DFT results

PBEsol on r2SCAN+rVV10 geometries predicts that a freestanding (-111)-oriented monoclinic HfO2 (P21/c) thin film with a thickness of 5 cation layers (each face losing 1 O per 44 Å² and gaining 2 F for every O lost) (remark: not checked against measurements) has a specific surface energy (mean of both faces, relative to the crystal and free HF and H2O at 0 K) of 0.35 J/m^2, an excess energy over the bulk monoclinic (P21/c) polymorph and free HF and H2O molecules at 0 K of 95.2 meV per cation, a ΔE per O → 2 F exchange vs. the bare slab (HF in, H2O out, negative if favorable) of -2.252 eV and an absolute vacuum-level difference between the two surfaces of 0.00 eV.